Computed values

compound; symmetry; theory; result
PdNiSi4; P4/mmm; r²SCAN; (ρλ)_c 11.48 10⁻¹⁶ Ω m²
Nb; Im-3m; GGA-PBE; average DOS within approximately ±0.4 eV of the Fermi level 1.336 states/eV per atom